DFT results

## interstitial O atom in the vicinity of the a-HfO2/a-InGaZn4O7 interface, 0.1 Å into amorphous InGaZn4O7 from interface 2, bonded to 2 O at charge +2 and to 1 Ga + 1 Hf + 1 Zn at charge -2
DFT-HSE06 results
remark: one site in one model; a metastable level; not converged with the cell's size; this method missed its lab check; includes rebonding
vertical charge transition level above the VBM of amorphous InGaZn4O7 (charge -1 → -2): 3.29 eV
lattice relaxation energy following the vertical -1 → -2 transition: 2.09 eV
configuration coordinate displacement ΔQ for the -1/-2 transition: 10.1 amu^½ Å